Computed values

Task: estimate the r2SCAN, for the best-conducting or the mean polarisation result for Sc8C3OS4 [No. 166].
Answer: energy ħω_pl of the lowest plasma resonance (highest-conductivity or mean polarisation) 1.28 eV

Q: What does r2SCAN+rVV10 give for high-temperature germanium(IV) selenide?
A: The modulus of elasticity in shear is 10 GPa and the Young's modulus is 24 GPa.
When GeSe2 (amorphous) is measured, the shear modulus is 11 GPa and the Young's modulus is 27.5 GPa.

Task: estimate the HSEsol result for Ba4PdO6 [No. 167].
Answer: formation energy per atom -2.21 eV atom⁻¹

Task: estimate the HSE06 result for KScO2 [R-3m].
Answer: calculated band gap Eg 5.36 eV

Q: What does r²SCAN give for Nb2AlC MAX phase [No. 194]?
A: The hyperbolic window width ΔE is 0.00 eV, the chroma √(a*² + b*²) is 6, the CIE L* is 72, the a* (redness/greenness) is 6, the b* is -2 and the plasma energy (minimum over polarisation directions) is 2.41 eV.

Q: What does HSE06 give for SrZn2As2 [P-3m1]?
A: The calculated band gap Eg is 1.14 eV.

Task: estimate the r²SCAN result for YNiAl2 [No. 63].
Answer: median-to-maximum ratio of the plasma frequencies along the three principal axes 0.79, solar absorptivity of a planar surface 44 %, luminous transmittance in daylight (200 nm film) 0.00 %, Q_LSP (−ε′/ε″) at 555 nm 0.00, reflectance R at λ = 555 nm 53 % and polarization-dependent reflectance difference (555 nm) 4 points

Q: What does HSE06 give for GaSiO3 [No. 162]?
A: The calculated smallest direct gap is 5.52 eV.

Q: What does HSE06 give for BaPt2O6 [No. 162]?
A: The calculated band gap Eg is 0.00 eV.

Task: estimate the r2SCAN, from the Fermi surface result for Tm2Ni2Sn [No. 127].
Answer: mean intraband plasma frequency 4.24 eV

Q: What does r2SCAN, with independent particles give for Tl2In [No. 65]?
A: The thin-film extinction coefficient (k) at λ = 365 nm is 3.14 and the optical constant n of the film at a wavelength of 365 nm is 0.80.

Q: What does r2SCAN+rVV10 give for the (001) surface plane of BaInSb [No. 62]?
A: The surface energy is 0.60 J/m².